- baddeleyite-type hafnium(IV) oxide, Nb_{Hf}–F_{O} center, charge -1, spin 1/2, on the O site with 3 Hf at a mean 2.08 Å, about C1 symmetry, nucleus: Hf with 7 O at 2.01 to 2.29 Å, 4.01 Å from the atom with the most spin: DFT-HSE06 (remark: hardly checked against measurements for such a metal; this charge is never the stable one; the isotropic part lacks core polarization) principal ¹⁷⁷Hf hyperfine value (smallest in size) 5.93 MHz, principal ¹⁷⁷Hf hyperfine value (middle in size) 6.29 MHz, principal ¹⁷⁷Hf hyperfine value (largest in size) 6.72 MHz